{"formula": "wurtzite AlN:Hf with 12.5% cation-site substitution and 4.17% of cation sites vacant for charge compensation", "case": "zero stress, one Al40Hf6N48 special quasirandom structure (SQS)", "xc": "DFT-PBEsol", "static k value perpendicular to the c-axis at fixed strain": 9.05, "ε33^S (static)": 14.00}
{"formula": "wurtzite GaN with 8.33% Mg and 8.33% Zr on the cation sublattice", "case": "zero stress, one Ga40Mg4Zr4N48 special quasirandom structure (SQS)", "xc": "DFT (LDA)", "remark": "not checked against measurements", "static k value perpendicular to the c-axis at fixed strain": 10.40, "ε33^S (static)": 12.68}
{"formula": "wurtzite AlN with 8.33% Mg and 8.33% Ti on the cation sublattice", "case": "(0001) film, in-plane biaxial strain +1%, a single quasi-random Al40Mg4Ti4N48 configuration", "xc": "DFT-PBEsol", "remark": "not checked against measurements", "static k value perpendicular to the c-axis at fixed strain": 9.31, "ε33^S (static)": 12.21}
{"formula": "Lu-doped wurtzite GaN with Lu on 16.7% of cation sites", "case": "(0001) film, in-plane biaxial strain -3%, a single quasi-random Ga40Lu8N48 configuration", "xc": "r2SCAN+rVV10", "remark": "not checked against measurements", "static k value perpendicular to the c-axis at fixed strain": 9.55, "ε33^S (static)": 10.93}
{"formula": "wurtzite AlN with Sc on 33.3% of the cation sites", "case": "(0001) film at 0% biaxial strain, one quasi-random Al32Sc16N48 cell", "xc": "DFT (LDA)", "remark": "not checked against measurements", "static k value perpendicular to the c-axis at fixed strain": 9.78, "ε33^S (static)": 13.77}
{"formula": "wurtzite AlN with 16.7% Ca and 16.7% Si on the cation sublattice", "case": "zero stress, one Al32Ca8Si8N48 special quasirandom structure (SQS)", "xc": "DFT (r2SCAN)", "static k value perpendicular to the c-axis at fixed strain": 9.14, "ε33^S (static)": 11.27}
{"formula": "Al-doped wurtzite Ga0.75Sc0.25N with Al on 8.33% of cation sites", "case": "zero stress, one Ga32Sc12Al4N48 special quasirandom structure (SQS)", "xc": "hybrid DFT (HSE06)", "remark": "not checked against measurements", "static k value perpendicular to the c-axis at fixed strain": 9.92, "ε33^S (static)": 12.09}
{"formula": "Y-doped wurtzite Al0.67Sc0.33N with Y on 8.33% of cation sites", "case": "(0001) film, in-plane biaxial strain -1%, a single quasi-random Al28Sc16Y4N48 configuration", "xc": "DFT (r2SCAN)", "remark": "not checked against measurements", "static k value perpendicular to the c-axis at fixed strain": 10.04, "ε33^S (static)": 13.27}
{"formula": "wurtzite AlN with 16.7% Ca and 16.7% Si on the cation sublattice", "case": "(0001) film, in-plane biaxial strain +1%, a single quasi-random Al32Ca8Si8N48 configuration", "xc": "r2SCAN+rVV10", "remark": "not checked against measurements", "static k value perpendicular to the c-axis at fixed strain": 9.38, "ε33^S (static)": 10.79}
{"formula": "wurtzite AlN with 8.33% Be and 8.33% Zr on the cation sublattice", "case": "zero stress, one Al40Be4Zr4N48 special quasirandom structure (SQS)", "xc": "DFT (LDA)", "static k value perpendicular to the c-axis at fixed strain": 9.32, "ε33^S (static)": 13.27}
{"formula": "wurtzite-type GaN substituted with magnesium on 6.25% of the cation sites and compensating nitrogen vacancies on 2.08% of the nitrogen sites", "case": "zero stress, one Ga45Mg3N47 special quasirandom structure (SQS)", "xc": "hybrid DFT (HSE06)", "remark": "not checked against measurements", "static k value perpendicular to the c-axis at fixed strain": 9.19, "ε33^S (static)": 10.32}
{"formula": "wurtzite AlN with In on 8.33% of the cation sites", "case": "(0001) film at 0% biaxial strain, one quasi-random Al44In4N48 cell", "xc": "DFT (r2SCAN)", "remark": "not checked against measurements", "static k value perpendicular to the c-axis at fixed strain": 8.09, "ε33^S (static)": 9.49}
{"formula": "wurtzite AlN with 12.5% Ca and 12.5% Ge on the cation sublattice", "case": "zero stress, one Al36Ca6Ge6N48 special quasirandom structure (SQS)", "xc": "r2SCAN+rVV10", "static k value perpendicular to the c-axis at fixed strain": 8.85, "ε33^S (static)": 9.88}
{"formula": "wurtzite-type Al0.75Sc0.25N substituted with magnesium on 18.8% of the cation sites and compensating nitrogen vacancies on 6.25% of the nitrogen sites", "case": "zero stress, one Al27Sc12Mg9N45 special quasirandom structure (SQS)", "xc": "hybrid DFT (HSE06)", "static k value perpendicular to the c-axis at fixed strain": 9.05, "ε33^S (static)": 15.66}
{"formula": "wurtzite polymorph of Al0.67Sc0.33N with As substituting for 4.17 of every 100 anions", "case": "zero stress, one Al32Sc16N46As2 special quasirandom structure (SQS)", "xc": "DFT (LDA)", "static k value perpendicular to the c-axis at fixed strain": 10.47, "ε33^S (static)": 13.57}